According to PBEsol, (Sc, F) co-substituted perovskite SrHfO3 (1 Sc on Hf sites and 1 F on O sites per 8 formula units) (minimum-energy configuration among those sampled, fully optimized, P1 symmetry, a ≤ b ≤ c in pseudocubic notation) (remark: not checked against measurements) has a lattice constant a of 4.071 Å, a lattice constant b of 4.071 Å, a lattice constant c of 4.072 Å, a volume per formula unit of 67.47 Å³, a mean bond angle at the anions that join octahedra of 156.2 degrees and a largest deviation of a cell angle from 90° of 0.4 degrees.
According to HSE06-D3(BJ)//r2SCAN+rVV10, the etch step CH2F2(g) → CH2F (on 1 Si) + F (on 1 Si) (CH2F2 breaking its C-F bond) on clean Si(100)-p(2×2) with asymmetric dimers (in-plane cell area of 1.18 nm²) (remark: not checked against measurements; its electronic state is in doubt) has a reaction energy (from the separated reactants to the product) of -2.90 eV.
At the rev-vdW-DF2 level, H loss from SiHI3* to give SiI3* and H* on the Si-terminated (210) facet of TiSi (axis convention b < c < a) (remark: not checked against measurements; an adsorbate has partly split) shows a reaction energy (each species adsorbed separately) of -0.20 eV.
According to optB88-vdW//r2SCAN+rVV10, the reaction MoOCl4 → MoOCl3* + Cl* at a full inhibitor layer of acetic acid (bound by AcOH → C2H3O2* + ½ H2; 7.4 per nm²), less one molecule per cell, on clean W(110) (supercell area of 1.48 nm²) (remark: not checked against measurements; the adsorbed precursor is ionized, so this holds only at about one per cell; the inhibitors move aside, over an unknown barrier; the top may be a constrained point on the way into the layer) has an activation barrier (from the adsorbed state) of 1.56 eV.
At the rev-vdW-DF2 level, SiF4* on Si-terminated tetragonal MoSi2(112) with F* preadsorbed at 14.5 nm⁻² (A = 1.24 nm²) (remark: this method missed its lab check on clean surfaces; the surface itself rearranges; the layer rearranges into a lower form than its reference; the layer has a lower arrangement that the search missed; may include a further rebuilding of the surface) shows an adsorption energy (negative if bound) of -0.33 eV and a change in adsorption energy from the clean surface (positive if weaker) of -0.11 eV.
At the rev-vdW-DF2//r2SCAN+rVV10 level, the etch step (*O)3SiF + ClF3(g) → (*O)2SiF2 + *OClF2 (ClF3 breaking the Si-O back bond) on OH-terminated amorphous SiO2 (4.1 OH nm⁻²) (Si site with initial bond lengths Si-F 1.59 Å and Si-O 1.60, 1.61, 1.63 Å, breaking the 1.63 Å bond, 1.45 nm² cell) (remark: not checked against measurements; one patch of a glass that a learned potential made; one site of one small amorphous model; the reference surface relaxed to a lower form; the surface is metastable, as it has a lower form) shows an adsorption energy before reaction (negative if bound) of -0.66 eV and a reaction energy (from the separated reactants to the product) of -1.24 eV.
At the r2SCAN with a full core hole level, an O atom (neighbours Ga at 1.87 Å (which has 3 O), Zn at 2.04 Å (4 O), In at 2.18 Å (5 O), In at 2.29 Å (6 O); 3.25 Å from the defect) at an O vacancy (charge 0; the missing O was bonded to 1 In and 2 Ga; nearest metals Ga at 1.7 Å, In at 2.0 Å, Ga at 2.1 Å, Ga at 3.0 Å and Zn at 3.3 Å) in amorphous InGaZnO4 (cooled at 270 K/ps) (remark: such values missed their lab check; a learned potential made the glass) shows a shift of the onset of the O K-edge absorption (relative to the same atom without the defect) of -0.55 eV and a shift of the centroid of the O K-edge absorption (relative to the same atom without the defect) of 0.26 eV.
At the PBEsol + non-self-consistent spin-orbit coupling on rescaled r2SCAN geometries level, a suspended (100)-oriented film, 0.96 nm in thickness, of Ir (space group #225) (5-atomic-layer film with current flowing along [011] at 300 K) (remark: not checked against measurements) shows a ballistic conductance per width (Fermi level shifted by -0.2 eV) of 19.9 G₀/nm, a ballistic conductance per width (Fermi level shifted by -0.1 eV) of 18.6 G₀/nm, a ballistic conductance per width (Fermi level shifted by +0.1 eV) of 18.1 G₀/nm and a ballistic conductance per width (Fermi level shifted by +0.2 eV) of 17.7 G₀/nm.
At the PBEsol ΔSCF on r2SCAN+rVV10 geometries level, an N atom (bonded to 2 C and Hf, and to Hf of the surface; one of 2 alike) of intact adsorbed Hf(NEtMe)4 on hydroxylated m-HfO2(-111) with terminal and bridging OH coverages of 2.3 and 2.3 nm⁻² (coverage 0.76 × 10¹⁴ cm⁻²) (remark: its lab check passed, but had no case like this) shows a core-level N 1s binding energy (from the vacuum level of the adsorbate-free surface, calibrated to one measured line) of 402.77 eV.
At the ωB97M-V//ωB97X-D3(BJ) level, the gas-phase dissociation Rh(hfac)(CO)⁻ → Rh(CO)⁻ + hfac (hfac: hexafluoroacetylacetonato) (remark: not checked against measurements) shows a dissociation energy at 0 K of 4.99 eV.
At the HSE06 on r2SCAN+rVV10 geometries level, hexagonal CaHfO3 with 4H stacking (fully optimized at 0 GPa, P31c space group) (remark: not checked against measurements; the 4H hexagonal cell's phonons weren't tested) shows a calculated band gap of 6.0 eV.
At the PW6B95-D3(BJ)//ωB97X-D3(BJ) level, the gas-phase addition reaction of RuO4 with HCHO giving RuO2(HCOO)(OH) (remark: not checked against measurements) shows a reaction enthalpy at 298 K of -282.8 kJ/mol.
According to rev-vdW-DF2, adsorbed cyclo-C(CH2CH3)(O)CHCHCHCH on the (110) surface of molybdenum (remark: this method missed its lab check) has a formation energy (against CH4(g), H2O(g) and H2(g)) of 4.25 eV.
According to optB88-vdW//r2SCAN+rVV10, the reaction C2H3O2* + H* → AcOH at a full inhibitor layer of acetic acid (bound by AcOH + OH* → C2H3O2* + H2O; 5.4 per nm²) on amorphous Al2O3 surface with an OH density of 7.2 nm⁻² (supercell area of 1.11 nm²) (remark: r2SCAN+rVV10 missed its lab check on layers' densities and losses; one patch of a glass that a learned potential made; the slab has a lower form) has a reaction energy (to the adsorbed products) of 1.26 eV.
At the HSE06 level, a Si dangling bond (backed by two Si and one O) with added F near the interface of HfO2/SiO2 on Si(001) (0.6 Å inside the Si from interface 1, where its top (001) surface meets SiO2) (remark: one site in one model) shows a net spin moment (charge state 0) of 0.00 μB, a length of the F atom's shortest bond, to Si (charge state 0) of 1.602 Å and an intrinsic atomic orbital (IAO) charge of the F atom (charge state 0) of -0.54 e.
According to r2SCAN on r2SCAN+rVV10 geometries, a vacuum-separated ZrO2 (110) slab containing 8 cation planes and constructed from the non-centrosymmetric orthorhombic structure (space group Pca2_1) (polar axis: c, adsorbed H2O: 2 per face, cell area: 37 Å²) (remark: not checked against measurements; sensitive to the arrangement of H) has a magnitude of the difference between its faces' vacuum levels of 0.01 eV.
According to PBE0-D3(BJ)/SMD//B3LYP-D4 with no outer waters, the aqueous conversion of [Cu(NH2OH)2(H2O)]⁺ (T-shaped, singlet, ligand bound by 2 amine N, protonated at O on N ×2) to [Cu(NH2OH)2(H2O)2]⁺ (seesaw, singlet, ligand bound by 2 amine N, protonated at O on N ×2) (balanced by liquid water; ligand, in any protonation state: hydroxylamine) (remark: not checked against measurements) has a standard Gibbs energy change at 25 °C of 21.1 kJ/mol.
According to ωB97M-V/SMD//B3LYP-D4, the second intermediate in the aqueous cleavage of the Si-O bond of SiF3-OGe(OH)3 (a cluster model of SiGe's oxide) by OH⁻ (3 further explicit waters, etchant at 1 mol/L, associative path; at this point: adduct) has a Si-O Wiberg bond order (bond to the leaving group) of 0.55, an intrinsic atomic orbital charge on the central Si of 1.94 e and an intrinsic atomic orbital charge on the leaving O of -0.97 e.
At the RPBE//r2SCAN+rVV10 level, the reaction Co(Me2amd)2* → Co(Me2amd)2(g) (Me2amd = N,N'-dimethylacetamidinate) at the added Co atom (originally bonded to 4 Cl) on CoCl2(10-14) with one added CoCl2 unit (1.49 nm² cell) (remark: not checked against measurements; another spin state is close in energy; its electronic state is in doubt) shows a desorption energy of the etch product of 0.23 eV.
At the r2SCAN on HSE06 geometries level, Si-site Fe in β-N4Si3 (space group #176) (charge +1, spin 5/2, about Cs symmetry, nucleus: Fe with 4 N at 1.84 to 2.00 Å, part of the defect and with the most spin) (remark: transition-metal guests' couplings missed their lab check; a state with opposed spins is lower; not HSE06's ground state; the orbital term is left out, and may be large) shows an isotropic ⁵⁷Fe hyperfine coupling a of -7.99 MHz and an axial ⁵⁷Fe hyperfine coupling b (A∥ = a + 2b) of -2.09 MHz.
According to r2SCAN+rVV10 + harmonic transition-state theory on rescaled r2SCAN geometries and vibrations, migration of the F interstitial in NiSi (space group #62) (via kick-out of Si by F, along the fastest direction [010], p(HF) = p(H2) = 1 bar, assuming a dilute solution and no compound formation) (remark: not checked against measurements) has a log10 of the permeability in atoms/(m s) (100 °C) of -35.7, a log10 of the permeability in atoms/(m s) (400 °C) of -11.8 and a log10 of the permeability in atoms/(m s) (800 °C) of -0.6.
According to PBEsol, P42/nmc tetragonal Hf0.5Zr0.5O2, Y on 18.8% of cation sites, compensating O vacancies on 4.69% of O sites (relaxed lattice parameters and positions (zero stress), one Hf13Zr13Y6O61 SQS, no configurational averaging) (remark: the same calculation in r2SCAN+rVV10 missed its lab check; the tetragonal cell is distorted, and is tetragonal only on average; nearer to cubic than to tetragonal) has a mean static permittivity (at fixed strain) of 31.0, a lowest principal static permittivity (at fixed strain) of 27.7, a middle principal static permittivity (at fixed strain) of 28.3 and a highest principal static permittivity (at fixed strain) of 37.1.
At the LAK on r2SCAN geometries level, an H atom (of a hydroxyl; nearest O at 1.015 and 1.50 Å; its O has Zn at 1.94 Å (which has 4 O), In at 2.06 Å (3 O)) at interstitial H (charge -1; as a hydroxyl; nearest metals Zn at 2.2 Å, Zn at 2.3 Å, In at 2.5 Å, Zn at 2.7 Å and Zn at 2.9 Å) in amorphous In-Ga-Zn oxide (In:Ga:Zn = 1:1:4) (remark: such values missed their lab check, which had only other elements; a learned potential made the glass; metals trap two of the electrons, and in HSE06 such forms are almost never as stable as charge +1; includes a lasting rearrangement of the glass) shows a quadrupole coupling C_Q of ²H of 0.151 MHz and a field-gradient asymmetry η of 0.17.
At the PBE0-D3(BJ)//ωB97X-D3(BJ) level, the dissociation of an isolated SiCl3 molecule into SiCl2 and Cl⁻ upon capture of a free electron (remark: not checked against measurements) shows a thermochemical threshold energy at 0 K of -0.53 eV.
At the rev-vdW-DF2 level, the reaction N2H4* → 2 NH2* on N-terminated ε-TaN(10-11) shows a N-N distance in the transition state (breaking bond) of 1.72 Å, a magnitude of the transition state's imaginary frequency (rigid slab) of 662 cm-1, a net Bader charge on the adsorbate in the transition state of -0.19 e and a zero-point correction to the forward barrier of -0.10 eV.
At the r2SCAN+rVV10 level, a neutral Sn atom on Si's site in H-terminated 4H-SiC(000-1) (simulation cell of area 0.98 nm²) (remark: its k-points omit Γ, so the gap may be too wide) shows a highest occupied level of the slab (with Sn in the sixth atomic layer, relative to vacuum) of -4.11 eV and a lowest unoccupied level of the slab (with Sn in the sixth atomic layer, relative to vacuum) of -0.98 eV.
According to PBE0-D3(BJ)/SMD//B3LYP-D4, Si–H bond cleavage by water, assisted by aqueous NH3, in Si(SiH3)3-H (a cluster model of Si) (3 additional explicit water molecules, 1 M etchant, associative mechanism) (remark: this method missed its lab check) has a Gibbs energy of the reactant complex relative to the separated reactants (25 °C) of 27.4 kJ/mol, a Gibbs energy of the first transition state relative to the separated reactants (Si-O forms and H transfer, 25 °C) of 77.8 kJ/mol, a Gibbs energy of the intermediate relative to the separated reactants (adduct, 25 °C) of 67.1 kJ/mol, a Gibbs energy of the second transition state relative to the separated reactants (Si-H breaks and 2 H transfers, 25 °C) of 95.5 kJ/mol and a Gibbs energy of the product complex relative to the separated reactants (25 °C) of -17.5 kJ/mol.
According to rev-vdW-DF2 on r2SCAN+rVV10 geometries, the reaction Si-O + HF → Si-F + H-O of one molecule with one Si-O bond in P-doped amorphous SiO2 (PSG) with eight Si atoms for every P atom (simulation cell Si32P4O74) (representative scissile bond of 1.62 Å, attacked Si center 4-fold coordinated by O, departing O 2-fold by Si with a bond angle of 148°) (remark: not checked against measurements; the glass is a bond-switching model) has an energy of the molecule beside the bond before it reacts (relative to the free gas and the empty glass) of -0.23 eV.
At the ωB97M-V/SMD//B3LYP-D4 with 12 explicit outer waters plus a DLPNO-CCSD(T) correction found without them level, the aqueous equilibrium [TeO(OH)5]⁻ ⇌ [TeO2(OH)4]²⁻ + H⁺ (remark: the same calculation in ωB97M-V/SMD missed its lab check; the method's mean absolute error on like measurements is 1.9 log units) shows a pKa at 25 °C of 11.3.
According to transition-state theory on ωB97M-V//r2SCAN+rVV10, the reaction O-H* + HfCl4 → O-HfCl3* + HCl on amorphous Ta2O5 with 4.7 OH per nm² (1.27 nm² cell, gas at 10 Pa) (remark: r2SCAN+rVV10 missed its lab check on sticking probabilities; a lower path may exist; one patch of a glass that a learned potential made; the slab has a lower form; with estimated vibrations) has a Arrhenius activation energy of the reaction from the adsorbed state (250 °C) of 0.87 eV, a log10 of the rate constant of the reaction from the adsorbed state in s⁻¹ (250 °C) of 5.2, a log10 of the reverse rate constant in s⁻¹ (250 °C) of 8.1 and a log10 of the reaction probability per collision (250 °C) of 0.0.
According to DD-PBE0, an intact N2 molecule in the interstitial space of amorphous In–Ga–Zn oxide (In/Ga/Zn = 4/2/3) (at a site beside a void where it rests at charge 0 as an N2 molecule, with N bonded to Zn at 2.23 Å, and N bonded to Zn at 2.36 Å, Fermi level at the conduction band minimum, against N2 gas) (remark: a learned potential made the glass; not checked against measurements; without dispersion; one site in one model) has a formation energy (charge 0) of 1.77 eV.
According to B2GP-PLYP-D3(BJ)//ωB97X-D3(BJ), gaseous RuF5 (name: ruthenium pentafluoride) (remark: not checked against measurements; a ground state's spin is unsure; spin-contaminated) has an anion vertical detachment energy of 5.67 eV.